Calculated properties

Within LDA, the (010) surface plane of intermetallic Sc3NiCu2 (No. 65) (6.7 Å thick layer) is found to have a density of states within about 0.2 eV of the Fermi level of 0.904 states/eV per atom.
The (100) surface plane of SrMoNiP2 (strontium molybdenum nickel phosphide) (No. 119) (7.8 Å thick layer) was studied in TM, where its density of states within about 0.2 eV of the Fermi level equals 0.532 states/eV per atom.
The (100) surface plane of LaCoNiAs2 (lanthanum cobalt nickel arsenide) (No. 119) (6.1 Å thick layer) was studied in r2SCAN, where its density of states within about 0.2 eV of the Fermi level equals 0.532 states/eV per atom, its spin polarisation near the Fermi level equals 29.77 % and its largest spin moment on one atom equals 1.326 μB.
Within r2SCAN, the (100) surface plane of marcasite-type RuN2 (6.1 Å thick layer) is found to have a density of states within about 0.2 eV of the Fermi level of 0.805 states/eV per atom.
The (10-10) surface plane of intermetallic SrRh2Zn (No. 166) (7.6 Å thick layer) was studied in PBEsol, where its density of states within about 0.2 eV of the Fermi level equals 1.092 states/eV per atom.
The (001) surface plane of intermetallic TiV5W6 (No. 71) (19.5 Å thick layer) was studied in r²SCAN+SOC, where its density of states within about 0.2 eV of the Fermi level equals 0.972 states/eV per atom.
Within PBEsol, the (101) surface of Sc6C2Bi3 (I4/mmm) (13.0 Å film) is found to have a density of states within about 0.2 eV of the Fermi level of 0.500 states/eV per atom.
The (101) surface plane of intermetallic Y3AgZn2 (No. 123) (13.4 Å thick layer) was studied in r2SCAN, where its density of states within about 0.2 eV of the Fermi level equals 0.831 states/eV per atom.
Within HISS, intermetallic Fe4IrAl5 (No. 123) (remark: doubtful: the run may have ended in a false, metastable or unconverged electronic or spin state) is found to have a density of states within about 0.2 eV of the Fermi level of 0.217 states/eV per atom, a spin polarisation near the Fermi level of -5.99 % and a largest spin moment on one atom of 2.571 μB.
Within r2SCAN, the (100) surface plane of intermetallic BaCaPt (No. 129) (11.8 Å thick layer) is found to have a density of states within about 0.2 eV of the Fermi level of 0.543 states/eV per atom.
Within BEEF-vdW, the (001) surface plane of intermetallic RhCo4 (No. 139) (8.7 Å thick layer) is found to have a density of states within about 0.2 eV of the Fermi level of 1.133 states/eV per atom, a spin polarisation near the Fermi level of -53.83 % and a largest spin moment on one atom of 1.859 μB.
The (100) surface plane of CoSi (cobalt silicide) (No. 14) (7.6 Å thick layer) was studied in LDA, where its density of states within about 0.2 eV of the Fermi level equals 0.481 states/eV per atom.